Within r²SCAN, an O atom (of a hydroxyl; neighbours In at 2.10 Å (which has 5 O), Zn at 2.17 Å (5 O), In at 2.41 Å (4 O); H at 0.979 Å; 0.98 Å from the defect) at interstitial H (charge -1; as a hydroxyl; nearest metals Zn at 2.3 Å, In at 2.5 Å, Ga at 2.6 Å, In at 2.8 Å and In at 3.4 Å) in amorphous mixed oxide of indium, gallium and zinc in the atomic proportions 3:2:1 (remark: not checked against measurements; a learned potential made the glass; it may ionize in a larger cell; metals trap two of the electrons, and in HSE06 such forms are almost never as stable as charge +1; without the cell's charged background, about 0.2 eV higher per unit of positive charge; with the core hole its sign may differ) is found to have an initial-state O 1s core-level binding energy shift relative to the O average in the defect-free film of 0.61 eV and a defect-induced initial-state shift in the O 1s binding energy of the same atom of 0.98 eV.
gaseous CH3CHNNNHCH(CH3)2 was studied in ωB97M-V//ωB97X-D3(BJ) (remark: not checked against measurements), where its adiabatic electron affinity (EA_a) equals 0.63 eV.
Within PBEsol ΔSCF on r²SCAN+rVV10 geometries, a Bi atom (bonded to 3 Cl) of gaseous bismuth trichloride (BiCl3) (in the isolated-molecule limit) (remark: its lab check passed, but lacked some of these elements) is found to have a core-level Bi 4f7/2 binding-energy shift (relative to Bi bonded to 3 C in gaseous BiMe3) of 3.15 eV.
Within r²SCAN+rVV10//rev-vdW-DF2, the reaction MoHCp(CO)2* → MoHCp(CO)* + CO* on Mo(110) (remark: the same calculation in rev-vdW-DF2 missed its lab check) is found to have an ETS − EIS, with the adsorbed reactant as initial state of 0.45 eV.
Within transition-state theory on r²SCAN+rVV10 (no better than guessing on published processes), the initial uptake of bis(ethylcyclopentadienyl)ruthenium after the inhibitor ethanol (100 Pa; a layer with a one-molecule gap in each cell wherever it stays) on Cu2O(100) with 5.6 bridging OH per nm² (a model of copper's native oxide) versus methylated amorphous SiO2 (a model of SiOCH), with 2.8 Si-CH3 and 1.4 OH per nm² (precursor at 10 Pa) (remark: this method missed its lab check on sticking probabilities; first steps on ideal surfaces, not a film's selectivity; one patch of a glass that a learned potential made; the limits are for a further step that takes 1 s or no time; the slab may have a lower form; this approach missed its lab check on selectivity; uptake on SiOCH is rough; uptake on oxidised Cu is rough) is found to have a lower bound on log10 of the oxidized Cu:SiOCH uptake-rate ratio at 150 °C of 1.5 and a log10 of the oxidized-Cu/SiOCH uptake rate ratio, upper limit, at 150 °C of 5.5.
A Ga atom (bonded to 4 O; 3.50 Å from the defect) at an O vacancy holding one H (charge -1; as H on metal; the missing O was bonded to 2 In, 1 Ga and 1 Zn; nearest metals Zn at 1.9 Å, In at 2.0 Å, In at 2.5 Å, Ga at 2.6 Å and Zn at 3.2 Å) in amorphous mixed oxide of indium, gallium and zinc in the atomic proportions 2:1:2 was studied in LAK on r²SCAN geometries (remark: such values missed their lab check; a learned potential made the glass; metals trap two of the electrons, and in HSE06 such forms are almost never as stable as charge +1), where its C_Q (e²qQ/h) of ⁷¹Ga equals 9.4 MHz.
Within rev-vdW-DF2, atomic H coadsorbed with 2.0 preadsorbed CH2CHCHCH2 per nm² on Ru(0001) (A = 1.02 nm²) is found to have a minimum bond length from adsorbed-species hydrogen to surface ruthenium of 1.90 angstrom.
Within PBE0-D3(BJ), gaseous TiCp(OtBu)3 is found to have a permanent electric dipole moment of 1.54 D, a HOMO eigenvalue of -6.49 eV, a calculated energy difference between the LUMO and the HOMO of 5.76 eV, a zero point energy of 1212.7 kJ/mol, a standard molar entropy S°_m(298 K) of 715 J/(mol K) and a harmonic wavenumber of the strongest infrared band of 1215 1/cm.
Within HISS, H added to a Ga vacancy near the interface of amorphous SiO2 on amorphous InGaZnO4 (depth in a-InGaZnO4 = 2.6 Å, relative to interface 1) (remark: one site in one model; the defect moves or rebonds away from this site; includes a wider rearrangement of the stack; not checked against measurements) is found to have a hydrogen binding energy (positive when bound, relative to the free atom) for a charge-conserving reaction at q = +2 of 5.46 eV.
An N atom (bonded to H, N and C; donating an H bond to O) of intact adsorbed benzotriazole on a-Al2O3 (7.2 OH/nm²) (adsorbed at an areal density of 0.90/nm²) was studied in r²SCAN ΔSCF on r²SCAN+rVV10 geometries (remark: its lab check passed, but had no case like this; one small patch, and a learned potential made the glass; the surface is metastable, as it has a lower form), where its N 1s binding energy (referenced to the vacuum level of the adsorbate-free surface, calibrated to one measured line) equals 406.37 eV.
one added water molecule (whole or as two hydroxyls) in amorphous In-Ga-Zn oxide (In:Ga:Zn = 2:1:3) (at a site beside a void where it rests at charge 0 as two hydroxyls, with O bonded to Zn at 1.92 Å, Zn at 2.01 Å, In at 2.25 Å, and O bonded to Zn at 1.92 Å, Zn at 2.06 Å, Zn at 2.20 Å, Fermi level at the conduction band minimum, against water vapour) was studied in HSE06 (remark: a learned potential made the glass; not checked against measurements, and a related check on crystals missed; without dispersion; one site in one model), where its E_form, charge state 0 equals -0.61 eV.
Within optB88-vdW//rev-vdW-DF2, CH3NC(CH2)NCH3* → CH3NC(CH2)NCH2* + H* on the Si-terminated NiSi2(111) surface (remark: not checked against measurements) is found to have a reaction energy E_rxn, non-interacting separate adsorbates of 0.32 eV.
Within DLPNO-CCSD(T)/CBS//B3LYP-D4 plus ωB97M-V/SMD solvation, the aqueous reaction NH3 + Ge(OH)3(OSiH3) → SiH3(OH) + Ge(OH)3(NH2) (undissociated molecules at 1 mol/L in pure water, no explicit solvent) (remark: checked against only a few measurements) is found to have a G(products) − G(reactants) at 25 °C of 22.8 kJ/mol.
A substitutional chlorine atom in diamond (carbon) (charge -2, spin 1/2, about Cs symmetry, nucleus: C with 4 C at 1.54 to 1.56 Å, 2.55 Å from the atom with the most spin, mean of 2 alike) was studied in HSE06, where its isotropic HFCC for ¹³C equals 12.1 MHz, its dipolar ¹³C hyperfine coupling constant T (A∥ = a_iso + 2T) equals 1.06 MHz, its Voronoi spin population of the atom equals 0.009 electrons, its atomic s spin population ρs (PAW sphere) equals 0.002 electrons and its p-orbital spin population in the atom's PAW sphere equals 0.005 electrons.
Within harmonic transition-state theory on rev-vdW-DF2, Al(C2H5)2Br* → Al(C2H5)2* + Br* on the Al-terminated Al3Ta(110) surface (remark: this method missed its lab check on barriers) is found to have a log₁₀ of the forward rate constant kf (s⁻¹) at 200 °C of 8.3, a log₁₀ of the forward rate constant kf (s⁻¹) at 300 °C of 9.0, a log₁₀ of the forward rate constant kf (s⁻¹) at 400 °C of 9.6, a log10 of the backward rate constant in site⁻¹ s⁻¹ at 300 °C and unit coverages of 11.3 and a log10 of the reaction probability per gas-surface collision at 300 °C of 0.0.
Within HSE06 + transition-state theory with r²SCAN prefactors, oxygen vacancy (V_O) in amorphous indium gallium zinc oxide with In:Ga:Zn = 1:3:2 (average of all samples) (remark: a learned potential made the glass; not checked against measurements) is found to have a log D (base 10, D in cm²/s) for the +2 charge state at 100 °C of -22.7, a log D (base 10, D in cm²/s) for the +2 charge state at 200 °C of -18.2, a log D (base 10, D in cm²/s) for the +2 charge state at 300 °C of -15.2 and a log D (base 10, D in cm²/s) for the +2 charge state at 400 °C of -13.2.
The reaction H2O(g) → OH* + H* (dissociative adsorption) at the two atoms of one dimer (bare As and bare As) on clean GaAs(001)-(2×4)β2 (top dimer, 2.55 nm² surface cell) was studied in transition-state theory on RPBE//r²SCAN+rVV10 (remark: r2SCAN+rVV10 missed its lab check on barriers), where its log rate (base 10, s⁻¹ per free site) with the gas at 1 Torr as the initial state, at 400 °C equals -13.1, its log rate (base 10, s⁻¹ per free site) with the gas at 1 Torr as the initial state, at 550 °C equals -10.1, its log rate (base 10, s⁻¹ per free site) with the gas at 1 Torr as the initial state, at 700 °C equals -8.0 and its log10(k/s⁻¹) from the adsorbed state at 400 °C equals -4.4.
Within PBEsol on r²SCAN geometries, molybdenum in place of an tantalum atom in amorphous Ir45Ta55 (averaged over sites) (remark: not checked against measurements; a learned potential made the glass; only 2 sites gave a value; sites were chosen for an easy hop of the host's atom) is found to have an E_bind to an adjacent Ta vacancy (> 0 for attraction) of -0.49 eV and an Em into a neighbouring V_Ta of 0.84 eV.
Within r²SCAN+rVV10, an unsupported (010) nanosheet comprising 6 cationic layers of antipolar Pbca-ZrO2 ((a, b, c) = (10.1, 5.3, 5.1) Å for indexing, 2:1 F-for-O exchange on both faces, 2 O replaced per face per 51 Å² cell) (remark: the same calculation in HSE06 missed its lab check; the k-mesh can miss a band edge) is found to have an ionisation energy from the bulk band edge (mean of both faces) of 8.32 eV.
N substituting for O at the 180° domain wall on (100) in tetragonal PbTiO3 (strained to match SrTiO3 in a and b, defect carrying charge -1 at (0.5, 0.5, 0) in units of the non-polar parent's lattice vectors, sheet density of one defect per 65 Å² of wall, wall translated with a flat profile) was studied in PBEsol on r²SCAN+rVV10 geometries (remark: not checked against measurements), where its clean-wall barrier for an equal wall area equals 0.317 eV.
Within HSE06 ΔSCF on r²SCAN geometries, a Zn atom (with a share of the trapped electrons; neighbours O at 1.95, 1.98 and 2.11 Å; nearest metal Ga at 2.38 Å; 1.71 Å from the defect) at an O vacancy (charge 0; the missing O was bonded to 2 In, 1 Ga and 1 Zn; nearest metals Ga at 1.7 Å, Zn at 1.7 Å, In at 2.5 Å, In at 3.0 Å and Ga at 3.5 Å) in amorphous mixed oxide of indium, gallium and zinc in the atomic proportions 5:1:3 (remark: not checked against measurements; a learned potential made the glass) is found to have a Zn 2p XPS binding energy shift vs. the mean over Zn atoms in the defect-free film of -0.21 eV.
atomic S on the Al/Sc-terminated Al3Sc(111) surface (1.1 S atoms/nm², most stable site) was studied in rev-vdW-DF2, where its greatest distance moved by a host atom equals 0.12 angstrom and its host deformation energy equals 0.14 eV.
Oxygen-site arsenic in tetragonal perovskite barium metatitanate (site 1b, first coordination shell 2 × Ti, average site–Ti distance 2.05 Å) was studied in HSE06 (remark: the perfect host is probably unstable at 0 K; an unsure finite-size correction; the host's gap is unsure; not checked against measurements), where its transition level ε(5+/3+) measured from the VBM equals 1.60 eV and its transition level ε(5+/3+) measured down from the CBM equals 1.77 eV.
Within rev-vdW-DF2 on r²SCAN+rVV10 geometries, the reaction Si-OH + NH3 → Si-NH2 + H2O of one molecule with one Si-OH bond in SiO2 (amorphous, Si:OH = 6:1, model formula Si36O75H6) (for a representative 1.61 Å bond between the Si under attack (bound to 4 O) and the leaving-group O (bound to 1 H and 1 Si, bond angle 119°)) (remark: not checked against measurements; the glass is a bond-switching model) is found to have an initial-state energy (molecule next to the bond) referenced to the free gas and the bare glass of -0.48 eV.
A Hf atom (bonded to 6 O at 1.98 to 2.27 Å; 2.5 Å into the amorphous HfO2 from the interface) in a stack of amorphous HfO2 on amorphous InGaZnO4 was studied in HSE06 ΔSCF (remark: atoms' shifts narrowly missed their lab check; one small model of the interface; the frozen core made Hf's shifts 21% too large in test molecules), where its Hf 4f CLS vs. mean BE inside a-HfO2 equals 0.12 eV.
Within r²SCAN-D4/SMD//B3LYP-D4, the reaction of the F⁻ anion with YF2(H2O)–OY(OH)2(H2O) (model compound for Y2O3) that cleaves the Y–O linkage in water (1 M etchant, 3 more waters treated explicitly, bond from the metal to the incoming group forms first) (remark: this method missed its lab check; the metal has fewer neighbors than in many solids, so may react far more easily than its film; the metal may hold too few waters; ωB97M-V's barriers on metals are below measured ones; forms with a further bridge, which can be much lower, were left out) is found to have a maximum Gibbs energy rise from the reactants or any minimum to a later transition state at 25 °C of 40.3 kJ/mol and a lg(k/s⁻¹) per bond from Eyring theory at 25 °C and c(etchant) = 1 mol/L of 5.7.
A Zn atom (bonded to 4 O; 2.61 Å from the defect) at interstitial H (charge +1; as a hydroxyl; nearest metals Ga at 2.3 Å, Ga at 2.5 Å, Zn at 2.6 Å, In at 2.7 Å and Zn at 3.2 Å) in amorphous mixed oxide of indium, gallium and zinc in the atomic proportions 2:2:1 was studied in HSE06 on r²SCAN geometries (remark: such values missed their lab check; a learned potential made the glass), where its zinc-67 quadrupolar coupling C_Q equals -22.9 MHz.
Within DD-PBE0 on HSE06 geometries, Ti on Hf's site in monoclinic HfO2 (space group P21/c) (charge -1, spin 1/2, about C1 symmetry, nucleus: Hf with 7 O at 2.04 to 2.29 Å, 3.22 Å from the atom with the most spin) is found to have a Voronoi spin population of the atom of 0.000 electrons.
polar orthorhombic (Pca21) HfO2 with Si on 6.25% of the cation sites ((001) film, in-plane biaxial strain +1%, a single quasi-random Hf30Si2O64 configuration) was studied in r²SCAN+rVV10 (remark: the polar phase is strongly distorted), where its cell volume divided by the number of cation sites equals 33.49 Å3, its mean displacement of the anions along the polar axis from the cubic fluorite positions equals 0.187 angstrom and its average biaxial film stress σf (compressive negative) equals 3.6 GPa.
Within transition-state theory on ωB97M-V//r²SCAN+rVV10, the reaction O-Hf(C5H5)(NMe2)2* + HCOOH → O-Hf(C5H5)(NMe2)(O2CH)* + HNMe2 (co-reactant's ligand exchange; following O-H* + HfCp(NMe2)3 → O-Hf(C5H5)(NMe2)2* + HNMe2; the grafted Hf is bonded to one O of the surface) on α-cristobalite SiO2(101) surface with a single-silanol density of 4.9 nm⁻² (surface supercell of 1.63 nm²) (remark: r2SCAN+rVV10 missed its lab check on barriers) is found to have a log10(k/s⁻¹) from the adsorbed state at 400 °C of 11.6.
HF adsorbed on hydroxylated bixbyite In2O3(111), with 3.4 bridging OH per nm² (coverage 0.56 per nm², intact) was studied in HSE06-D3//r²SCAN+rVV10 (remark: not checked against measurements; at best metastable, as a reacted form is lower in r2SCAN+rVV10), where its ΔE_ads (negative means binding) equals -0.96 eV.
Within HSE06+rVV10 on r²SCAN+rVV10 geometries, isolated Hf atom on defective free-standing ML 1T-PtS2 (one V_S, upper S sublayer) (remark: the same calculation in r2SCAN+rVV10 missed its lab check) is found to have a saddle-point energy for permeation relative to the free atom of -4.60 eV and a ΔETS for passing through the sheet (ref. adatom on pristine sheet) of 1.31 eV.